Calculated properties

the reaction Mo(C6H6)(CO)3* → Mo(cyclo[CCHCHCHCHCH])(CO)3* + H* on Mo(110) precovered with 11.4 O per nm², 1.75 nm² cell | rev-vdW-DF2 (remark: this method missed its lab check on clean surfaces' barriers; the layer has a lower arrangement that the search missed; the layer rearranges into a higher form than its reference, and a lower one may exist; any barrier to entering the layer is left out) | transition-state energy relative to the gas-phase reactant -0.11 eV